Al6C3N2 (R-3m) by r2SCAN with spin–orbit coupling (remark: The undoped crystal's own electrons and holes change the coefficient by 10 μV/K or more up to 10²⁰ per cm³ at 300 K, up to 10²¹ at 600 K and up to 10²¹ at 900 K, and the second set's often at heavier doping and lower temperature too. Those values, of which some even have their sign reversed, hang on the gap, and on giving electrons and holes the same relaxation time. r2SCAN can close a real gap. HSE06 gives these bands a gap of 0.40 eV) => undoped Seebeck coefficient with scattering by density of states (300 K) -133 μV/K, undoped Seebeck coefficient with scattering by density of states (600 K) -122 μV/K, undoped Seebeck coefficient with scattering by density of states (900 K) -115 μV/K
ZnGeAsP (I212121) by r2SCAN => mean on site force constant (Zn) 113 N/m, mean on site force constant (Ge) 201 N/m, mean on site force constant (As) 183 N/m, mean on site force constant (P) 183 N/m
BaB2S4 (Cc), free carriers (electrons) by r2SCAN with spin–orbit coupling => Seebeck coefficient at 600 K (doping 1e+18 per cm³) -651 μV/K, Seebeck coefficient at 600 K (doping 1e+19 per cm³) -452 μV/K, Seebeck coefficient at 600 K (doping 1e+20 per cm³) -256 μV/K, Seebeck coefficient at 600 K (doping 1e+21 per cm³) -76 μV/K
CsCaPS4 (P21/m) by r2SCAN+rVV10 => computed band gap 3.0 eV